Ca₂SiGeO₆ [#225] | rigid-ion Morse (force field) (remark: doubtful: the cell and its end members may not have kept one structure) | energy relative to the composition-weighted average of CaSiO₃ and CaGeO₃ in their Pm-3m forms: 1.750 meV atom⁻¹